Computed values

Ba3SrO8 (Imm2)
functional: HSE06
remark: doubtful: the cell and its end members may not have kept one structure
mixing energy relative to SrO$_2$ and BaO$_2$ in the Cmcm structure: 12.66 meV/atom